| Formula | Case | Method | Remark | ΔE relative to the m-phase film [meV per formula unit] |
|---|---|---|---|---|
| polar orthorhombic (Pca21) HfO2 with Al on 6.25% of the cation sites and compensating vacancies on 1.56% of the O sites | clamped to the polar phase's (111) plane at +3% biaxial strain, in its own lowest orientation, one quasi-random Hf30Al2O63 cell | r2SCAN meta-GGA | not checked against measurements; the best-oriented polar phase is strongly distorted | 50.1 |
| polar orthorhombic (Pca21) ZrO2 with Si on 6.25% of the cation sites | clamped to the polar phase's (001) plane at +3% biaxial strain, in its own lowest orientation, one quasi-random Zr30Si2O64 cell | DFT-LDA | not checked against measurements; the best-oriented polar phase is strongly distorted | 70.5 |
| polar orthorhombic (Pca21) Hf0.5Zr0.5O2 with Al on 6.25% of the cation sites and compensating vacancies on 1.56% of the O sites | clamped to the polar phase's (111) plane at +3% biaxial strain, in its own lowest orientation, one quasi-random Hf15Zr15Al2O63 cell | r2SCAN meta-GGA | not checked against measurements; the best-oriented polar phase is strongly distorted | 40.7 |
| Si-substituted Pca2₁ HfO2, 6.25% of cation sites | film constrained in plane to the (001) net of the polar phase, biaxially strained by +2%, own lowest-energy orientation, alloy modeled by one Hf30Si2O64 SQS | DFT (PBEsol) | not checked against measurements | 66.1 |
| orthorhombic antipolar Hf0.5Zr0.5O2 (space group No. 61, Pbca) containing silicon on 6.25% of its cation sites | film constrained in plane to the (111) net of the polar phase, biaxially strained by -3%, own lowest-energy orientation, alloy modeled by one Hf15Zr15Si2O64 SQS | DFT (PBEsol) | not checked against measurements; the monoclinic phase is strongly distorted | 50.9 |
| orthorhombic antipolar Hf0.5Zr0.5O2 (space group No. 61, Pbca) containing germanium on 6.25% of its cation sites | film constrained in plane to the (001) net of the polar phase, biaxially strained by +3%, own lowest-energy orientation, alloy modeled by one Hf15Zr15Ge2O64 SQS | r2SCAN meta-GGA | not checked against measurements | 147.0 |
| antipolar orthorhombic (Pbca) ZrO2 with Al on 6.25% of the cation sites and compensating vacancies on 1.56% of the O sites | clamped to the polar phase's (001) plane at +3% biaxial strain, in its own lowest orientation, one quasi-random Zr30Al2O63 cell | HSE06 on r2SCAN+rVV10 geometries | not checked against measurements | 137.2 |
| t-Hf0.5Zr0.5O2:Ga (P42/nmc) with 6.25% Ga on the cation sublattice and 1.56% charge-compensating V_O on the O sublattice | film constrained in plane to the (111) net of the polar phase, biaxially strained by +3%, own lowest-energy orientation, alloy modeled by one Hf15Zr15Ga2O63 SQS | DFT (PBEsol) | the same calculation in r2SCAN+rVV10 missed its lab check; the tetragonal cell is distorted, and is tetragonal only on average | 27.0 |
| Ge-substituted ZrO2 with the tetragonal P42/nmc structure and an Ge cation fraction of 6.25% | film constrained in plane to the (001) net of the polar phase, biaxially strained by +3%, own lowest-energy orientation, alloy modeled by one Zr30Ge2O64 SQS | HSE06 on r2SCAN+rVV10 geometries | the same calculation in r2SCAN+rVV10 missed its lab check; the tetragonal cell is distorted, and is tetragonal only on average | 36.2 |
| tetragonal (P42/nmc) ZrO2 with Y on 6.25% of the cation sites and compensating vacancies on 1.56% of the O sites | clamped to the polar phase's (111) plane at +3% biaxial strain, in its own lowest orientation, one quasi-random Zr30Y2O63 cell | DFT-LDA | the same calculation in r2SCAN+rVV10 missed its lab check; the tetragonal cell is distorted, and is tetragonal only on average | 8.7 |